First-principles data

monoclinic Nb2O2F3 (C2/c), S at the O position (S_O), site fraction 1/8; SOGGA; density of states within about 0.4 eV of the Fermi energy: 0.355 states/eV per atom
ScPoBr (Pmmn), neutral Po-on-Sc antisite, 24-atom cell, from the pure elements; optB88-vdW (remark: doubtful: it includes the strain energy of another functional's geometry); defect formation energy: 4.22 eV
RuB (P-6m2), Mg substituting for Ru, 1 in 18; DFT-r2SCAN; lattice constant a: 2.869 Å; lattice parameter c: 2.849 Å; average distance from the impurity site to the 6 nearest atoms: 2.284 Å; volumetric strain based on volume per atom: 0.989 %
monoclinic Ni2TiTe3 (P2_1/m); r²SCAN+D3(BJ); density of states within about 0.4 eV of the Fermi energy: 0.765 states/eV per atom
rhombohedral InHf2N (R-3m), S at the N position (S_N), site fraction 1/7; MACE-MPA-0 (machine-learned potential); substitution energy: 1.60 eV
cubic CuNiYLa (F-43m), (110) surface, 4.9 Å thick layer; DFT-r2SCAN; density of states within about 0.2 eV of the Fermi energy: 0.759 states/eV per atom
trigonal CdPb2S3 (P-3m1), Br at the S position (Br_S) (next to 3 Cd and 3 Pb), site fraction 1/27; MS0 (remark: doubtful: it includes the strain energy of another functional's geometry); substitution energy: 0.39 eV
tetragonal Ac2MgO4 (I4/mmm), (100) surface, 9.8 Å thick layer; DFT-HSE06; EA: 1.39 eV
monoclinic Cu6Ba3Si2Ge (C2/m); r²SCAN+SOC; density of states within about 0.4 eV of the Fermi energy: 0.390 states/eV per atom
trigonal ZrHf5C6 (P-3m1); rMS-RPBEl; density of states within about 0.4 eV of the Fermi energy: 0.142 states/eV per atom
cubic LiBC4N4 (P-43m), Ge at the B position (Ge_B), site fraction 1/4; DFT (LDA); net μ_spin per cell: 0.999 Bohr magnetons; largest local magnetic moment (spin contribution): 0.053 Bohr magnetons
AgBSe2, Al at the B position (Al_B) in a sheet, site fraction 1/8; DFT (LDA) (remark: doubtful); VBM depth below vacuum: 5.56 eV
orthorhombic CdCaBaPAs (Cmc2_1), (100) surface, 8.7 Å thick layer; DFT (LDA); VBM depth below vacuum: 3.94 eV
cubic Cd2AgCe (Fm-3m), (110) surface, 5.0 Å thick layer; PET-OMat-S (machine-learned potential); E_surf: 0.13 J m⁻²
rhombohedral V2S3 (R-3c), (10-11) surface, 4.6 Å thick layer; DFT-HSE06; magnetic moment: 0.40 μB per atom
rhombohedral Sn4Pt2Mn (R-3m), Au at the Pt position (Au_Pt), site fraction 1/8; DFT-HSE06; density of states within about 0.4 eV of the Fermi energy: 0.294 states/eV per atom; spin polarization around the Fermi energy: 7.27 %; net μ_spin per cell: 16.54 Bohr magnetons; largest local magnetic moment (spin contribution): 4.330 Bohr magnetons